First-principles data

r2SCAN+U gives NiVSi2O7 (P1) a magnetic moment per atom of 0.00 Bohr magnetons per atom.
Boltzmann equation in r2SCAN, with Be's mass set to 37.2 gives Be2SeS (P-4m2) (temperature: 300, mass of: Be, mass: 37.2) a wave-like tunneling fraction of the lattice thermal conductivity at 300 K from the Boltzmann transport equation in r2SCAN with the mass of one element altered of 0.18 %, a four-phonon contribution to the total scattering rate of heat-carrying phonons at 300 K with one element's mass modified (BTE, r2SCAN) of 5.5 %, a phonon mean free path at 50% cumulative lattice thermal conductivity at 300 K (BTE, r2SCAN, one element's mass changed) of 134.8 nm, an a-axis lattice thermal conductivity κ_lat at 300 K with mass substitution on one element (r2SCAN, phonon BTE) of 44.90 W/m-K, a κl,b (300 K, BTE, r2SCAN, mass substitution on one element) of 44.90 W/m-K and a c-axis lattice thermal conductivity at 300 K from the Boltzmann transport equation in r2SCAN with the atomic mass of one element altered of 35.90 W/m-K.